Computed values

gaseous SiMe2⁻ (doublet, anion of: dimethylsilicon) was studied in ωB97X-D3(BJ), where its Si-C distance (center to ligand) equals 1.961 Å and its C-Si-C angle equals 95 degrees.

Within B3LYP-D4/C-PCM, the intermediate in the aqueous oxidation of the Si-C bond of Si(OSiH3)3-CH3 (a cluster model of a low-k organosilicate) by H2O2 with F⁻ (3 further explicit waters, etchant at 1 mol/L, its parts already together, multistep oxidation; at this point: adduct) is found to have a Si-C distance (bond to the leaving group) of 1.868 Å.

the transition state for gas-phase ligand exchange between Si(CH3)4 and Zn(C2H5)2 to give Si(CH2CH3)(CH3)3 and Zn(C2H5)(CH3) (singlet pathway) was studied in ωB97X-D3(BJ), where its Si-C distance (breaking bond) equals 2.33 Å, its Si-C Mayer bond order (breaking bond) equals 0.42, its Zn-C distance (breaking bond) equals 2.16 Å, its Zn-C Mayer bond order (breaking bond) equals 0.42, its Si-C distance (forming bond) equals 2.28 Å and its Si-C Mayer bond order (forming bond) equals 0.51.

Within B3LYP-D4/C-PCM, the second transition state in the aqueous cleavage of the Si-C bond of SiF3-CH(SiH3)2 (a cluster model of SiC or SiCO) by water (3 further explicit waters, in pure water, associative path; at this point: Si-C breaks and H transfer) is found to have a Si-C distance (bond to the leaving group) of 2.397 Å and a magnitude of the imaginary frequency of 1016 cm-1.